compound & symmetry & system & functional & remark & work function Φ [eV] \\
\hline
MgScPd$_4$Ga$_2$(10-10) surface & R-3m & slab thickness = 6.4 Å & DFT-PBEsol & - & 3.90 \\
TiMo$_3$(010) surface & Cmmm & slab thickness = 6.7 Å & DFT-HSE06 & - & 4.72 \\
Au$_5$Cu$_4$(001) surface & I4/mmm & slab thickness = 7.3 Å & DFT-HSE06 & doubtful: the k-mesh, or the interpolation on it, may be too coarse & 4.60 \\
HfTi$_2$VO$_8$ & - & slab cut parallel to the (001) plane, thickness: approx. 10 Å, indexing: ordered cell, substitution: S for outermost O & DFT-PBEsol & - & 5.78 \\
Pt2Ni3Sn4 & P3m1 & (11-20) surface, 6.2 Å film & DFT-HSE06 & - & 4.63 \\
YRh$_3$P(100) surface & I4mm & slab thickness = 5.9 Å & SG4 & - & 4.14 \\
YTaAl & P4/nmm & (100) surface, 8.1 Å film & HSE12 & - & 3.48 \\
BaMg & - & slab cut parallel to the (101) plane, roughly 12 Å in thickness, outermost Ba sites occupied by Ca & DFT-r2SCAN & - & 2.96 \\